{"compound": "zinc beryllium selenide Zn3BeSe4", "space_group": "R3m", "method": "r2SCAN", "formation energy [eV per atom]": -0.84}
{"compound": "sodium calcium lanthanum nitride Na5Ca2LaN2", "space_group": "R-3m", "system": "(0001)-oriented surface", "method": "r2SCAN+rVV10", "surface energy [J/m²]": 0.27}